Calculated properties

When Si on Sc's site in ScAl7N8 (space group Cm) (an ordered alloy) is calculated with r2SCAN, the N<sub>unpaired</sub> (q = +1) is 0.0 and the N<sub>unpaired</sub> (q = 0) is 1. We ran PBE0-D3(BJ)//ωB97X-D3(BJ) on the gas-phase dissociation MoCl5(SH) → MoCl5 + SH (remark: not checked against measurements) and found that its BDE at 0 K is 0.75 eV. We ran scalar-relativistic r2SCAN on a pair of neutral Ga and Te atoms in vacuum (lowest state found, V(r)/(Z_1Z_2e²/4πε_0r)) (remark: not checked against measurements) and found that its Coulomb screening function at an internuclear distance of 0.3 Å is 0.126, its Coulomb screening function at an internuclear distance of 0.35 Å is 0.0988, its Coulomb screening function at an internuclear distance of 0.45 Å is 0.0633, its Coulomb screening function at an internuclear distance of 0.5 Å is 0.0503, its Coulomb screening function at an internuclear distance of 0.6 Å is 0.0334 and its Coulomb screening function at an internuclear distance of 0.7 Å is 0.0232. When an O vacancy holding one H (charge 0; as H on metal; the missing O was bonded to 1 Ga and 3 Zn; nearest metals Zn at 1.7 Å, Zn at 2.0 Å, Ga at 2.2 Å, Zn at 2.7 Å and Ga at 3.3 Å) in amorphous Ga-Zn oxide (Ga:Zn = 1:1) is calculated with r2SCAN (remark: not checked against measurements; a learned potential made the glass; this form is never the stable one in HSE06), the square root of the second central moment of the full EPR spectrum due to In, Ga and H hyperfine interactions is 58.6 mT, the overall ESR hyperfine broadening from In, Ga and H nuclei (standard deviation σ, single dominant nucleus excluded) is 2.9 mT and the spin participation ratio (as a fraction of a cell of about 160 atoms) is 0.040.